Ca2MnPd3Ge4 [No. 115] | r²SCAN | Mn magnetic moment 3.71 Bohr magnetons
RbNaO [No. 129] | r2SCAN + spin-orbit coupling | energy separation of the spin-split valence bands 0.00 meV | k-linear spin-splitting coefficient of the valence band 0.00 eV Å | magnitude of the conduction-band spin splitting 0.00 meV | conduction band spin splitting parameter α_c 0.00 eV Å
CrN [I41md] | r²SCAN | interband imaginary permittivity ε″ at 0.5 eV 65 | interband imaginary permittivity ε″ at 0.75 eV 52 | interband imaginary permittivity ε″ at 1 eV 47 | interband imaginary permittivity ε″ at 1.25 eV 31 | interband imaginary permittivity ε″ at 1.5 eV 25 | interband imaginary permittivity ε″ at 2 eV 20
Y2Ru12Si7 [P-6] | r²SCAN | interband imaginary permittivity ε″ at 3 eV 15 | interband imaginary permittivity ε″ at 5 eV 8.4
Sc6RhPd2 [No. 71] | r²SCAN | g(E_F) 0.80 per eV per atom
SrHf4S8 [C2/m] | r2SCAN+rVV10 | heat of formation -1.90 eV atom⁻¹
BiPtScO6 [No. 102] | r2SCAN shifted to the HSE06 gap | calculated E_onset − E_g 0.74 eV | threshold energy for direct absorption of 10 per micrometer 2.62 eV | direct-transition absorption coefficient α(589 nm) 0.72 per μm | theoretical maximum power conversion efficiency of a 0.5 μm thick solar cell from direct absorption 14.4 %
Heusler Fe2MnGe | r²SCAN | Fe 3d partial density of states at the Fermi level per eV per Fe atom 0.86 | Mn 3d partial density of states at the Fermi level per eV per Mn atom 0.33 | Ge 4s partial density of states at the Fermi level per eV per Ge atom 0.009 | Ge 4p partial density of states at the Fermi level per eV per Ge atom 0.095
Ti4Ge3Si [P21/m] | r²SCAN | average Bader volume per Ti atom 11.0 Å3 | average Bader volume per Ge atom 20.5 Å3 | average Bader volume per Si atom 19.6 Å3
CaYAgIn [F-43m] | r²SCAN | absorption cross section per particle volume (C_abs/V) for a small sphere immersed in water, 400 to 700 nm 19 μm²/μm³ | absorption cross section per particle volume (C_abs/V) for a small sphere immersed in water, 700 to 1350 nm 11 μm²/μm³
Y3Pt12Sb [No. 123] | r²SCAN | reflectance trough wavelength 740 nm | reflectivity at the dip wavelength 50 %
HfV3C2As2 [No. 156] | r²SCAN | absorption cross section per particle volume (C_abs/V) for a small sphere immersed in water, 400 to 700 nm 15 μm²/μm³ | absorption cross section per particle volume (C_abs/V) for a small sphere immersed in water, 700 to 1350 nm 4.3 μm²/μm³
V3Rh2Ir3 [No. 71] | r²SCAN (remark: metallic, and in good metals electrons carry most of the heat) | Pugh's ductility index (B/G) 2.15 | longitudinal acoustic velocity 5.69 km/s | transverse speed of sound 3.05 km/s | Debye sound velocity v_D 3.41 km/s | θ_D 424 K | amorphous limit of the lattice thermal conductivity 1.1 W/(m·K)
ordered Ba0.25Sr0.25Ca0.5 [No. 63] | r²SCAN | elastic stiffness constant C44 6.5 GPa | elastic stiffness constant C55 8.1 GPa | elastic stiffness constant C66 8.1 GPa
C10H9ClN2O4 [No. 4] | r2SCAN + spin-orbit coupling | energy separation of the spin-split valence bands 2 meV | magnitude of the conduction-band spin splitting 0.00 meV
KCuTiSe3 [No. 11] | r²SCAN | average Bader volume per K atom 21.4 Å3 | average Bader volume per Cu atom 13.2 Å3 | average Bader volume per Ti atom 9.8 Å3 | average Bader volume per Se atom 31.8 Å3